Computed values

Al4CuPt3Ca2 (C222), Ni replacing Al (NiAl) (site 1 of 3), 1 out of 12; r2SCAN+rVV10; energy of substitution 1.49 eV
PtNbSi (Pnma), Co replacing Pt (CoPt), 12.5% Co doping; AM05; D(E) averaged from about 0.4 eV below to about 0.4 eV above EF 0.574 states/eV per atom
vanadium aluminum carbide MAX phase, As replacing Al (As(Al)), 1 out of 8; PBEsol; D(E) averaged from about 0.4 eV below to about 0.4 eV above EF 0.567 states/eV per atom
CuNiZr2 (P21/m), (001) facet, 11.9 Å slab; vdW-DF-C09 (remark: doubtful: it includes the strain energy of another functional's geometry); specific surface energy 2.54 J/m²
NiTa8 (I4/mmm), (110) facet, 13.5 Å slab; HSE06; computed energy gap 0.00 eV
Nb2PdS6 (C2/m), Mo replacing Nb (MoNb), 1 out of 6; HISS; D(E) averaged from about 0.4 eV below to about 0.4 eV above EF 0.116 states/eV per atom
MoSc5N6 (C2/m), F replacing N (FN) (site 2 of 2), 1 out of 18; r2SCAN+D3(BJ)-ATM; D(E) averaged from about 0.4 eV below to about 0.4 eV above EF 0.324 states/eV per atom
Al7Cu (Cm), In replacing Al (InAl) (next to 8 Al and 4 Cu), 1 out of 42; LDA; D(E) averaged from about 0.4 eV below to about 0.4 eV above EF 0.346 states/eV per atom
titanium monofluoride, 2D slab; r²SCAN; work function φ 4.06 eV
chalcopyrite-type ZGP, Co replacing Ge (CoGe), 1 out of 8; PBEsol+DMFT; largest persistent d-electron local moment in the paramagnet 0.379 Bohr magnetons; maximum short-time (τ = 0) d-shell moment 1.414 Bohr magnetons
NbHf3CN2 (I4mm), Ti replacing Hf (TiHf) (4-fold site), 1 out of 15; r²SCAN; energy of substitution -0.06 eV
Cr8Rh (I4/mmm), (101) surface, 10.8 Å film; LDA; computed energy gap 0.00 eV
Fe2Cu2Sr3As4 (P-3m1); PBEsol+DMFT; largest persistent d-electron local moment in the paramagnet 1.950 Bohr magnetons; maximum short-time (τ = 0) d-shell moment 2.422 Bohr magnetons
IrFr3F6 (Fm-3m), neutral Fr vacancy defect (VFr) (12-fold site), 40-atom supercell, elemental reference states; r²SCAN; E_f 2.89 eV
Al7MgBa2 (P-4m2), neutral Ba vacancy defect (VBa), calculated in a cell of 30 atoms; HSE06; D(E) averaged from about 0.4 eV below to about 0.4 eV above EF 0.289 states/eV per atom
AgPtMo6 (Pm-3), neutral antisite Ag on the Pt sublattice (AgPt), calculated in a cell of 32 atoms; HSE06; D(E) averaged from about 0.4 eV below to about 0.4 eV above EF 0.659 states/eV per atom
Sn3CuRh4La2 (P-4m2), neutral Rh vacancy defect (VRh) (site 1 of 3), 30-atom supercell, elemental reference states; r²SCAN; E_f 1.33 eV
Pt7CaSb2P2 (I4/mmm), In replacing Sb (InSb), 1 out of 4; SCAN+rVV10; D(E) averaged from about 0.4 eV below to about 0.4 eV above EF 0.339 states/eV per atom
SnHf3Zn4O12 (P-1); LAK (remark: doubtful: it includes the strain energy of another functional's geometry); ΔEf -2.70 eV per atom
In2SeS (Pmn21), 2D slab, 2L; HISS; computed minimum direct energy gap 2.409 eV
platinum sesquisulfide (R-3m), Rh replacing Pt (RhPt) (3-fold site), 1 out of 12; HISS; D(E) averaged from about 0.4 eV below to about 0.4 eV above EF 0.158 states/eV per atom
PtCo2Ti (P4/mmm), neutral Pt vacancy defect (VPt), 32-atom supercell, elemental reference states; SOGGA (remark: doubtful: it includes the strain energy of another functional's geometry); E_f 3.89 eV
Cd3HgTe4 (Amm2), As substituting for Te (next to 4 Cd), 1 in 16; HSE06 (remark: doubtful: it includes the strain energy of another functional's geometry); energy of substitution 1.89 eV
Zn3Pt2Sc (P6/mmm), Hf replacing Sc (HfSc), 1 out of 6; r²SCAN; D(E) averaged from about 0.4 eV below to about 0.4 eV above EF 0.455 states/eV per atom